{"compound": "a-InGaZnO (In:Ga:Zn = 4:1:1)", "system": "In atom (bonded to 5 O; 3.50 Å from the defect) at an O vacancy holding one H (charge -1; as H on metal; the missing O was bonded to 4 In; nearest metals In at 1.9 Å, In at 1.9 Å, In at 2.2 Å, In at 2.7 Å and In at 3.9 Å)", "method": "HSE06 on r2SCAN geometries", "remark": "such values missed their lab check, which had only other elements; a learned potential made the glass; it may ionize in a larger cell; metals trap two of the electrons, and in HSE06 such forms are almost never as stable as charge +1", "indium-115 quadrupolar coupling C_Q [MHz]": 269}
{"compound": "a-InGaZnO (In:Ga:Zn = 10:1:1)", "system": "In atom (bonded to 6 O; 2.06 Å from the defect) at an O vacancy (charge +2; the missing O was bonded to 4 In; nearest metals In at 2.1 Å, In at 2.2 Å, In at 2.5 Å, In at 2.7 Å and In at 3.0 Å)", "method": "DFT (r2SCAN)", "remark": "such values missed their lab check, which had only other elements; a learned potential made the glass; includes a lasting rearrangement of the glass", "indium-115 quadrupolar coupling C_Q [MHz]": 123, "electric field gradient asymmetry parameter": 0.69}
{"compound": "a-InGaZnO (In:Ga:Zn = 3:2:1)", "system": "In atom (with a share of the trapped electrons; neighbours O at 2.12, 2.20, 2.21 and 2.34 Å; nearest metal Ga at 2.69 Å; 4.77 Å from the defect) at interstitial H (charge -1; as a hydroxyl; nearest metals Ga at 2.3 Å, In at 2.5 Å, Ga at 2.5 Å, In at 2.6 Å and In at 2.9 Å)", "method": "DFT (r2SCAN)", "remark": "such values missed their lab check, which had only other elements; a learned potential made the glass; metals trap two of the electrons, and in HSE06 such forms are almost never as stable as charge +1; includes a lasting rearrangement of the glass; the sign means little, as η is near 1", "indium-115 quadrupolar coupling C_Q [MHz]": 196, "electric field gradient asymmetry parameter": 0.86}
{"compound": "In2O3 in the amorphous state", "system": "In atom (bonded to 6 O at 2.10 to 2.35 Å), pristine, quenched model 7", "method": "DFT (r2SCAN)", "remark": "such values missed their lab check, which had only other elements; a learned potential made the glass", "indium-115 quadrupolar coupling C_Q [MHz]": -233, "electric field gradient asymmetry parameter": 0.50}
{"compound": "amorphous indium zinc oxide with an atomic In:Zn ratio of 5:1", "system": "In atom (bonded to 5 O; 2.61 Å from the defect) at interstitial H (charge -1; as a hydroxyl; nearest metals In at 2.5 Å, In at 2.5 Å, In at 2.6 Å, In at 2.9 Å and In at 2.9 Å)", "method": "LAK on r2SCAN geometries", "remark": "such values missed their lab check, which had only other elements; a learned potential made the glass; the structure isn't a minimum in HSE06; it may ionize in a larger cell; metals trap two of the electrons, and in HSE06 such forms are almost never as stable as charge +1; includes a lasting rearrangement of the glass", "indium-115 quadrupolar coupling C_Q [MHz]": -370}
{"compound": "amorphous indium zinc oxide with an atomic In:Zn ratio of 2:1", "system": "In atom (neighbours O at 2.06, 2.10, 2.16 and 2.20 Å; H at 1.92 Å; nearest metal Zn at 2.93 Å; 1.92 Å from the defect) at an O vacancy holding one H (charge +1; as H on metal; the missing O was bonded to 3 In and 1 Zn; nearest metals In at 2.1 Å, Zn at 2.4 Å, In at 2.6 Å, In at 2.7 Å and In at 3.0 Å)", "method": "HSE06 on r2SCAN geometries", "remark": "such values missed their lab check, which had only other elements; a learned potential made the glass; includes a lasting rearrangement of the glass", "indium-115 quadrupolar coupling C_Q [MHz]": -189, "electric field gradient asymmetry parameter": 0.75}
{"compound": "amorphous indium zinc oxide with an atomic In:Zn ratio of 1:5", "system": "In atom (bonded to 4 O; to 5 O without the defect; 2.71 Å from the defect) at an O vacancy (charge +2; the missing O was bonded to 3 In and 1 Zn; nearest metals In at 2.3 Å, In at 2.4 Å, In at 2.7 Å, Zn at 2.8 Å and Zn at 3.2 Å)", "method": "DFT (r2SCAN)", "remark": "such values missed their lab check, which had only other elements; a learned potential made the glass", "indium-115 quadrupolar coupling C_Q [MHz]": 211, "electric field gradient asymmetry parameter": 0.76}
{"compound": "amorphous indium gallium oxide with an atomic In:Ga ratio of 3:1", "system": "In atom (bonded to 5 O; to 4 O without the defect; 2.71 Å from the defect) at an O vacancy holding two H (charge +2; as one H on metal and a hydroxyl; the missing O was bonded to 2 In and 2 Ga; nearest metals Ga at 1.8 Å, In at 2.4 Å, Ga at 2.4 Å, In at 2.4 Å and Ga at 3.4 Å)", "method": "HSE06 on r2SCAN geometries", "remark": "such values missed their lab check, which had only other elements; a learned potential made the glass", "indium-115 quadrupolar coupling C_Q [MHz]": -404}
{"compound": "a-InGaZnO (In:Ga:Zn = 1:4:1)", "system": "In atom (bonded to 5 O at 2.00 to 2.24 Å), pristine, quenched model 7", "method": "HSE06 on r2SCAN geometries", "remark": "such values missed their lab check, which had only other elements; a learned potential made the glass", "indium-115 quadrupolar coupling C_Q [MHz]": 145}
{"compound": "InGaZnO4 in the amorphous state", "system": "In atom (bonded to 5 O and 1 H; to 6 O without the defect; 2.08 Å from the defect) at an O vacancy with one H 3.5 Å away (charge -1; as H on metal; the missing O was bonded to 3 In and 1 Zn; the metals nearest to the vacant site are Zn at 1.5 Å, Zn at 1.7 Å, Zn at 1.8 Å, Zn at 2.4 Å and Zn at 3.2 Å)", "method": "LAK on r2SCAN geometries", "remark": "such values missed their lab check, which had only other elements; a learned potential made the glass; metals trap two of the electrons, and in HSE06 such forms are almost never as stable as charge +1; includes a lasting rearrangement of the glass", "indium-115 quadrupolar coupling C_Q [MHz]": 142}
{"compound": "amorphous indium zinc oxide with an atomic In:Zn ratio of 1:3", "system": "In atom (bonded to 5 O; 3.69 Å from the defect) (the lower in coupling of 2 such) at an O vacancy with one H 3.9 Å away (charge -1; as H on metal; the missing O was bonded to 1 In and 3 Zn; the metals nearest to the vacant site are Zn at 1.5 Å, Zn at 1.7 Å, Zn at 1.8 Å, Zn at 2.6 Å and Zn at 2.9 Å)", "method": "DFT (r2SCAN)", "remark": "such values missed their lab check, which had only other elements; a learned potential made the glass; metals trap two of the electrons, and in HSE06 such forms are almost never as stable as charge +1", "indium-115 quadrupolar coupling C_Q [MHz]": -289, "electric field gradient asymmetry parameter": 0.82}
{"compound": "a-InGaZnO (In:Ga:Zn = 2:3:1)", "system": "In atom (bonded to 6 O; 2.78 Å from the defect) at interstitial H (charge -1; as a hydroxyl; nearest metals Zn at 2.2 Å, In at 2.4 Å, In at 2.6 Å, In at 2.8 Å and Ga at 3.3 Å)", "method": "HSE06 on r2SCAN geometries", "remark": "such values missed their lab check, which had only other elements; a learned potential made the glass; metals trap two of the electrons, and in HSE06 such forms are almost never as stable as charge +1", "indium-115 quadrupolar coupling C_Q [MHz]": -401}